Simulation summary

* Sc<sub>2</sub>AgS in Cmcm: r2SCAN average volume per atom 19.3 Å³/atom
* V<sub>3</sub>MnRu<sub>4</sub> in Pmmm: r2SCAN 3d-projected electron count per V site in the occupied bands 3.8, occupied V 3d band centre relative to E<sub>F</sub> -2.92 eV, 3d-projected electron count per Mn site in the occupied bands 5.5, occupied Mn 3d band centre relative to E<sub>F</sub> -3.09 eV, 4d-projected electron count per Ru site in the occupied bands 7.3, occupied Ru 4d band centre relative to E<sub>F</sub> -3.43 eV
* CaGeO3 in R-3: r2SCAN shifted to the HSE06 gap refractive index at 589 nm (E ⊥ c) 1.87, index of refraction for c-polarized light (589 nm) 1.84
* Sr<sub>2</sub>AlVO<sub>5</sub> in Ima2: r2SCAN+U electron effective mass along the c axis 0.71 m_e, electron effective mass along [010] 0.79 m_e
* SrRhZn<sub>2</sub>Ga in P4/mmm: r2SCAN 4p-projected electron count per Ga site in the occupied bands 2.7, occupied Ga 4p band centre relative to E<sub>F</sub> -2.64 eV
* Ni<sub>3</sub>(PO<sub>4</sub>)<sub>2</sub> in P2<sub>1</sub>/c: r2SCAN+U m*<sub>h</sub>,∥c 5.4 m_e, effective mass of holes normal to the (100) plane 19 m_e, hole effective mass along b 33 m_e
* Ti<sub>2</sub>TaCo in P4/mmm: r2SCAN absorptive part of the interband relative permittivity at 3 eV 22, absorptive part of the interband relative permittivity at 5 eV 12
* Sr<sub>2</sub>Ir<sub>4</sub>AlGe<sub>3</sub> in P-4m2: r2SCAN wavelength of the reflectance dip 530 nm, reflectance at the dip 47 %
* NaNdP4O12 in P21/c: r2SCAN (remark: 4f levels left out) energy above the convex hull 0.0 meV atom⁻¹, theoretical density 3.40 g/cc; vs measured: density = 3.45 g/cm³
* NpCl<sub>3</sub> in P6<sub>3</sub>/m: r2SCAN+U calculated minimum direct band gap 2.70 eV, bandgap calculated with spin–orbit coupling (SOC) 2.48 eV
* RbNaNpCl<sub>6</sub> in P-31c: r2SCAN+rVV10 average volume per atom 32.6 Å³/atom
* grossular (Ca<sub>3</sub>Al<sub>2</sub>Si<sub>3</sub>O<sub>12</sub>): r2SCAN mean net atomic charge of Ca from Bader analysis 1.60 e, mean net atomic charge of Al from Bader analysis 2.61 e, mean net atomic charge of Si from Bader analysis 3.31 e, mean net atomic charge of O from Bader analysis -1.66 e
* BeNiGe2O6 in C2/c: r2SCAN+U shifted to the HSE06 gap refractive index in the long-wavelength limit 1.79, ε<sub>∞</sub> 3.20, RI at 589 nm 1.81, birefringence Δn at long wavelengths 0.029, birefringence at a wavelength of 589 nm 0.030, Abbe number 47
* Sc8C2O in C2/m: r2SCAN unscreened plasma frequency 1.41 eV, root mean square (RMS) electron velocity on the Fermi surface 1.91 ×10⁵ m/s, λ × ρ<sub>0</sub> 51.4 ×10⁻¹⁶ Ω m², lowest plasma frequency ω<sub>p</sub> 0.58 eV, maximum plasma frequency 2.10 eV, ρλ along the most favorable axis 24.3 ×10⁻¹⁶ Ω m²
* Cu2MgSnSe4 in Pmn21: r2SCAN elastic tensor component C<sub>44</sub> 19.1 GPa, elastic tensor component C<sub>55</sub> 17.2 GPa, elastic tensor component C<sub>66</sub> 19.8 GPa
* ordered Mg<sub>0.2</sub>Hg<sub>0.8</sub>Te in I-4m2: r2SCAN+rVV10 conduction-band effective mass parallel to the ab plane 0.023 m_e, electron effective mass along the c axis 0.033 m_e
* Ce<sub>2</sub>CI<sub>2</sub> in R-3m: HSE06 calculated electronic band gap 0.79 eV
* CaGa<sub>4</sub>Al in P6/mmm: r2SCAN absorptive part of the interband relative permittivity at 0.5 eV 87, absorptive part of the interband relative permittivity at 0.75 eV 41, absorptive part of the interband relative permittivity at 1 eV 42, absorptive part of the interband relative permittivity at 1.25 eV 44, absorptive part of the interband relative permittivity at 1.5 eV 30, absorptive part of the interband relative permittivity at 2 eV 32
* Hf<sub>2</sub>ZrCo<sub>4</sub>As<sub>4</sub> in Pm: r2SCAN mean net atomic charge of Hf from Bader analysis 1.62 e, mean net atomic charge of Zr from Bader analysis 1.62 e, mean net atomic charge of Co from Bader analysis -0.21 e, mean net atomic charge of As from Bader analysis -1.00 e
* AgGa2Br8 in C2/m: HSE06 calculated minimum direct band gap 1.20 eV
* Eu3Zn2Sb3O14 in R-3m: r2SCAN m(Eu) 6.00 μ_B
* Cd<sub>2</sub>OS in Cm: r2SCAN bulk modulus 68 GPa
* SrIrF6 in P-1: r2SCAN net magnetic moment μ 0.12 μB per atom
* Zr<sub>2</sub>Mo in Fd-3m: r2SCAN lightness in the CIE L*a*b* color space 84, a* (CIELAB colour) 1, CIELAB yellow-blue coordinate b* 2, C* 3